[transition-state theory on RPBE with r²SCAN+rVV10's prefactor] lone V ad-atom on Al(111) (remark: the same calculation in r2SCAN+rVV10 missed its lab check on barriers; only a scale, as the barrier is under 3 kT): hopping rate per path in the easiest direction at 100 °C = 1.9e+11 s⁻¹, hopping rate per path in the easiest direction at 250 °C = 4e+11 s⁻¹, hopping rate per path in the easiest direction at 400 °C = 6e+11 s⁻¹
[transition-state theory on RPBE with r²SCAN+rVV10's prefactor] lone H ad-atom on W(100) (remark: the same calculation in r2SCAN+rVV10 missed its lab check on barriers): hopping rate per path in the easiest direction at 25 °C = 7.4e+06 s⁻¹, hopping rate per path in the easiest direction at 100 °C = 1.5e+08 s⁻¹, hopping rate per path in the easiest direction at 250 °C = 4.9e+09 s⁻¹, hopping rate per path in the easiest direction at 400 °C = 3.4e+10 s⁻¹
[transition-state theory on rev-vdW-DF2 with r²SCAN+rVV10's prefactor] a single Fe adatom on monolayer 1T-SnS2 (remark: the same calculation in r2SCAN+rVV10 missed its lab check on barriers): hopping rate per path in the easiest direction at 25 °C = 0.00035 s⁻¹, hopping rate per path in the easiest direction at 100 °C = 0.65 s⁻¹, hopping rate per path in the easiest direction at 250 °C = 3500 s⁻¹, hopping rate per path in the easiest direction at 400 °C = 400000 s⁻¹
[transition-state theory on PBEsol with r²SCAN+rVV10's prefactor] a single Ga adatom on 4H-SiC(0001), with one H on each top Si atom (remark: the same calculation in r2SCAN+rVV10 missed its lab check on barriers; only a scale, as the barrier is under 3 kT): hopping rate per path in the easiest direction at 25 °C = 1.2e+11 s⁻¹, hopping rate per path in the easiest direction at 100 °C = 1.9e+11 s⁻¹, hopping rate per path in the easiest direction at 250 °C = 3.2e+11 s⁻¹, hopping rate per path in the easiest direction at 400 °C = 4.2e+11 s⁻¹
[transition-state theory on r²SCAN+rVV10] a single Na adatom on monolayer 1T-PtSe2 (remark: this method missed its lab check on barriers; may depend on the cell and k-mesh): hopping rate per path in the easiest direction at 25 °C = 3.2e+10 s⁻¹, hopping rate per path in the easiest direction at 100 °C = 7.7e+10 s⁻¹
[transition-state theory on r²SCAN+rVV10 with PBEsol's prefactor] lone In ad-atom on Ru(10-10) (remark: this method missed its lab check on barriers; the program warned about an electronic state; the slab's magnetism may be an artefact): hopping rate per path in the easiest direction at 25 °C = 8.6e+08 s⁻¹, hopping rate per path in the easiest direction at 100 °C = 4.2e+09 s⁻¹, hopping rate per path in the easiest direction at 250 °C = 2.6e+10 s⁻¹, hopping rate per path in the easiest direction at 400 °C = 7.2e+10 s⁻¹
[transition-state theory on RPBE with r²SCAN+rVV10's prefactor] isolated W adatom on Au(111) under 1.5% biaxial compressive strain (remark: not checked against measurements; the adatom is metastable, as it's lower once it enters or rearranges the surface; only a scale, as the barrier is under 3 kT): hopping rate per path in the easiest direction at 25 °C = 3.8e+11 s⁻¹, hopping rate per path in the easiest direction at 100 °C = 5.1e+11 s⁻¹, hopping rate per path in the easiest direction at 250 °C = 7.2e+11 s⁻¹, hopping rate per path in the easiest direction at 400 °C = 8.7e+11 s⁻¹
[transition-state theory on RPBE with r²SCAN+rVV10's prefactor] adsorbed Ti monomer on Ta(110) stretched biaxially by 1.5% (remark: not checked against measurements; functionals disagree on its spin): hopping rate per path in the easiest direction at 25 °C = 3e+07 s⁻¹, hopping rate per path in the easiest direction at 100 °C = 2.9e+08 s⁻¹, hopping rate per path in the easiest direction at 250 °C = 3.7e+09 s⁻¹, hopping rate per path in the easiest direction at 400 °C = 1.5e+10 s⁻¹
[transition-state theory on HSE06//r²SCAN+rVV10 with r²SCAN+rVV10's prefactor] C₁/h-BN monolayer (single adatom) (remark: the same calculation in r2SCAN+rVV10 missed its lab check on barriers; the adatom is metastable, as it's lower once it enters or rearranges the surface; assumes that the spin changes freely along the path): hopping rate per path in the easiest direction at 25 °C = 86 s⁻¹, hopping rate per path in the easiest direction at 100 °C = 12000 s⁻¹, hopping rate per path in the easiest direction at 250 °C = 3.3e+06 s⁻¹, hopping rate per path in the easiest direction at 400 °C = 7.3e+07 s⁻¹
[transition-state theory on RPBE with PBEsol's prefactor] lone Zn ad-atom on Zr(0001) (remark: the same calculation in r2SCAN+rVV10 missed its lab check on barriers; the program warned about an electronic state; the slab's magnetism may be an artefact): hopping rate per path in the easiest direction at 25 °C = 1.8e+10 s⁻¹, hopping rate per path in the easiest direction at 100 °C = 4.8e+10 s⁻¹
[transition-state theory on RPBE with rev-vdW-DF2's prefactor] a single Sn adatom on bare tetragonal W2N(001), of the β-Mo2N type (remark: the same calculation in r2SCAN+rVV10 missed its lab check on barriers; the surface is metastable, as it has a lower form): hopping rate per path in the easiest direction at 25 °C = 1.2e-07 s⁻¹, hopping rate per path in the easiest direction at 100 °C = 0.00095 s⁻¹, hopping rate per path in the easiest direction at 250 °C = 27 s⁻¹, hopping rate per path in the easiest direction at 400 °C = 8000 s⁻¹
[transition-state theory on rev-vdW-DF2] a single Au adatom on monolayer MoS2 under 3% of biaxial tension (remark: the same calculation in r2SCAN+rVV10 missed its lab check on barriers; the prefactor is assumed, and may be tenfold off; only a scale, as the barrier is under 3 kT): hopping rate per path in the easiest direction at 25 °C = 1.3e+12 s⁻¹, hopping rate per path in the easiest direction at 100 °C = 2.2e+12 s⁻¹, hopping rate per path in the easiest direction at 250 °C = 4.4e+12 s⁻¹, hopping rate per path in the easiest direction at 400 °C = 6.9e+12 s⁻¹
[transition-state theory on RPBE] single W adatom on one layer of pseudomorphic Pt on Ir(111) (remark: not checked against measurements; the added element's arrangement is assumed; the prefactor is assumed, and may be tenfold off): hopping rate per path in the easiest direction at 25 °C = 9.1e+07 s⁻¹, hopping rate per path in the easiest direction at 100 °C = 1.1e+09 s⁻¹, hopping rate per path in the easiest direction at 250 °C = 1.9e+10 s⁻¹, hopping rate per path in the easiest direction at 400 °C = 1e+11 s⁻¹
[transition-state theory on r²SCAN+rVV10 with PBEsol's prefactor] isolated Au adatom on Rh(111) under 3% biaxial compressive strain (remark: not checked against measurements; the slab's magnetism may be an artefact; only a scale, as the barrier is under 3 kT): hopping rate per path in the easiest direction at 250 °C = 8.2e+10 s⁻¹, hopping rate per path in the easiest direction at 400 °C = 1.5e+11 s⁻¹
[transition-state theory on r²SCAN+rVV10] lone Fe ad-atom on Mg(0001) (remark: this method missed its lab check on barriers; only a scale, as the barrier is under 3 kT): hopping rate per path in the easiest direction at 25 °C = 6.6e+11 s⁻¹, hopping rate per path in the easiest direction at 100 °C = 7.8e+11 s⁻¹, hopping rate per path in the easiest direction at 250 °C = 9.5e+11 s⁻¹, hopping rate per path in the easiest direction at 400 °C = 1.1e+12 s⁻¹
[transition-state theory on RPBE] lone Na ad-atom on Ni(100) (remark: the same calculation in r2SCAN+rVV10 missed its lab check on barriers; only a scale, as the barrier is under 3 kT): hopping rate per path in the easiest direction at 25 °C = 1e+11 s⁻¹, hopping rate per path in the easiest direction at 100 °C = 1.8e+11 s⁻¹, hopping rate per path in the easiest direction at 250 °C = 3.5e+11 s⁻¹, hopping rate per path in the easiest direction at 400 °C = 5e+11 s⁻¹